Computed values

Cu3Te2 in P21/m by r2SCAN meta-GGA -> density 7.46 g/cm3, signed distance to the hull of all other phases (positive above) 24 meV atom⁻¹, cohesive energy of the solid 3.30 eV atom⁻¹, N(E_F) 0.39 per eV per atom
Hf8CuAu3 in P4/mmm by r2SCAN meta-GGA -> heat of formation -0.4 eV atom⁻¹